formula & system & theory & remark & result \\
\hline
gas-phase reaction Ti(NMe2)2 → Ti(NMe2) + NMe2 & - & ωB97M(2)//PBE0-D3(BJ) & not checked against measurements & bond strength as the dissociation enthalpy at T = 298 K 351.0 kJ mol⁻¹ \\
a-SiO2 with 4.1 OH/nm² & reaction O-SiH2(NEt2)* → O-SiH3* + EtN=CHMe (β-hydride elimination; following O-H* + SiH2(NEt2)2 → O-SiH2(NEt2)* + HNEt2; the grafted Si is bonded to one O of the surface), surface cell area 1.45 nm² & transition-state theory on RPBE//r2SCAN+rVV10 & not checked against measurements; one patch of a glass that a learned potential made & log10 of the rate constant in s⁻¹ at 100 °C -19.9; log10 of the rate constant in s⁻¹ at 200 °C -13.0; log10 of the rate constant in s⁻¹ at 300 °C -8.5; log10 of the rate constant in s⁻¹ at 400 °C -5.3 \\
isolated NH3 molecule on unsupported graphene with a V_6 pore (one hexagon removed) terminated by 6 H atoms, one per edge atom & physisorbed configuration & r2SCAN+rVV10 & - & centre-of-mass height above the mid-plane of the sheet 2.01 Å; radial distance of the mass center from the surface normal through the defect center 0.00 Å; angle between the line from the molecule's N to the mean of its H and the normal that points away from the sheet 0 degrees; QTAIM charge of the molecule 0.03 e; shortest distance from the molecule's H to the sheet's H 2.50 Å; smallest separation between nitrogen in the molecule and hydrogen in the sheet 2.63 Å \\
zinc-blende GeSi & Bi_Si & HSE06 hybrid DFT & this method missed its lab check & most positive thermodynamically stable charge state 1 e; lowest value of q among the stable charge states 0.00 e \\
wurtzite GaN with Zn on 16.7% of the cation sites and Ge on 16.7% of the cation sites & stress-free, one quasi-random Ga32Zn8Ge8N48 cell, single domain & DFT (PBEsol) & not checked against measurements & elastic modulus C11 324 GPa; elastic modulus C12 124 GPa; elastic modulus C13 92 GPa; elastic modulus C33 361 GPa; elastic modulus C44 85 GPa \\
a-HfO2 (6.7 OH/nm²) & reaction imidazole → N2C3H3* + H* (by N-H scission), 1.19 nm² supercell, gas pressure 10 Pa & transition-state theory on rev-vdW-DF2//r2SCAN+rVV10 & this method missed its lab check on sticking probabilities; one patch of a glass that a learned potential made; the product can fall back, so it assumes a further step that takes 1 s; with estimated vibrations & lg(r_net / s⁻¹) per site, competing pathways excluded, T = 150 °C -7.1; lg(r_net / s⁻¹) per site, competing pathways excluded, T = 250 °C -7.3; lg(r_net / s⁻¹) per site, competing pathways excluded, T = 350 °C -8.3; lg(r_net / s⁻¹) per site, competing pathways excluded, T = 450 °C -9.1 \\
monoclinic ZrO2 & F_O-N_O associate, charge 0, on the O site with 3 Zr at 2.05 to 2.16 Å and the O site with 4 Zr at 2.15 to 2.27 Å, atom: N with 4 Zr at 2.12 to 2.22 Å, 1 F at 2.55 Å and 3 O at 2.65 to 2.73 Å, part of the defect & PBEsol ΔSCF on r2SCAN geometries & such values missed their lab check & N 1s core-level shift with respect to N_O in the -1 charge state 0.30 eV \\
β-Si3N4 & C_Si-O_i associate, charge -1, spin 1/2, about C1 symmetry, nucleus: O with 1 C at 1.22 Å, part of the defect, 4.3 Å from the atom with the most spin & PBEsol on HSE06 geometries & this charge is never the stable one & ¹⁷O Fermi contact term 0.10 MHz; A_dip(¹⁷O) (A∥ = A_iso + 2A_dip) -0.09 MHz; ¹⁷O quadrupolar coupling constant C_Q 8.42 MHz; ∫(ρ↑ − ρ↓) dV over the atom's Voronoi cell 0.000 electrons \\
Si & N_Si-Te_Si associate, charge +1, atom: Te with 3 Si at 2.57 Å and 1 N at 3.11 Å, part of the defect & HSE06 ΔSCF on r2SCAN geometries & such values missed their lab check, which had only other elements; one k-point can split like atoms by about 0.3 eV & Te 3d core-level shift with respect to Te_Si in the +2 charge state -1.05 eV \\
SiO2 on Si0.75Ge0.25(110) strained to Si & O atom (bonded to 2 Si at 1.63 to 1.67 Å with an angle of 127°; 3.2 Å from the defect's centre; 0.9 Å into the amorphous SiO2 from the interface) at a Si dangling bond (backed by two Si and one Ge) (charge 0; spin moment 1 μB; 0.9 Å into the Si0.75Ge0.25 from the interface) in a stack & PBEsol ΔSCF on HSE06 geometries & atoms' shifts narrowly missed their lab check; one small model of the interface; the mean of any spin-split line & E_B − ⟨E_B⟩ for O 1s (average taken inside the amorphous SiO2 without the defect) -1.08 eV \\
the gas-phase dissociation MoO(Me-amd) → Mo(Me-amd) + O & Me-amd: N,N'-dimethylacetamidinato & B2GP-PLYP-D3(BJ)//ωB97X-D3(BJ) & not checked against measurements & D_0 7.39 eV \\
Ti in place of one Rh atom 3.7 Å below the Rh(100) surface & - & rev-vdW-DF2 & - & height h of Ti above the top atoms of the bare surface -3.74 Å; Ti off-centering distance 0.01 Å; distance from the titanium atom to its nearest rhodium neighbor 2.68 Å; q_Bader(Ti) 1.38 e; max. host atom displacement 0.04 Å \\
amorphous In-Ga-Zn oxide (In:Ga:Zn = 1:1:4) & In atom (bonded to 6 O; to 5 O without the defect; 2.52 Å from the defect) at interstitial H (charge -1; as a hydroxyl; nearest metals Ga at 2.5 Å, In at 2.5 Å, In at 2.6 Å, In at 2.7 Å and Zn at 2.8 Å) & r2SCAN meta-GGA & such values missed their lab check, which had only other elements; a learned potential made the glass; it may ionize in a larger cell; metals trap two of the electrons, and in HSE06 such forms are almost never as stable as charge +1; includes a lasting rearrangement of the glass & C_Q(¹¹⁵In) -193 MHz; EFG tensor asymmetry 0.74 \\
non-crystalline In–Ga–Zn oxide with [In]:[Ga]:[Zn] = 10:1:1 & O atom (bonded to 3 In and 1 Ga; 2.92 Å from the defect) at an O vacancy holding one H (charge +1; as H on metal; the missing O was bonded to 4 In; nearest metals In at 2.0 Å, In at 2.3 Å, In at 2.6 Å, In at 2.7 Å and Ga at 3.4 Å) & r2SCAN meta-GGA & not checked against measurements; a learned potential made the glass; without the cell's charged background, about 0.2 eV higher per unit of positive charge; with the core hole its sign may differ & initial-state oxygen 1s core-electron binding energy minus its mean value in the film without defects 0.26 eV; O 1s binding energy shift without final-state effects, relative to the same atom in the absence of the defect 0.21 eV \\
GaN & B_Ga-Va_Ga associate, charge 0, spin 3/2, about C1 symmetry, nucleus: B with 4 N at 1.60 to 1.66 Å, part of the defect, 1.6 Å from the atom with the most spin & HSE06 hybrid DFT & in a test radical the isotropic part was over 25% off the all-electron value & ¹¹B Fermi contact term A_iso -7.58 MHz; ¹¹B anisotropic hyperfine constant b (A∥ = a + 2b) 0.95 MHz \\
reaction cyclo[CH2CH2CH2CHCHCH]* → chd* + H* on Al-terminated Al3Ti(110) & chd: 1,3-cyclohexadiene & rev-vdW-DF2 & not checked against measurements & ΔE of reaction with adsorbates at infinite separation 0.66 eV \\